Formula	Symmetry	System	Functional	Electron effective mass [electron masses]
K2HF	P4/mmm	+3% (110) biaxial strain, out-of-plane dimension fixed	WC	0.73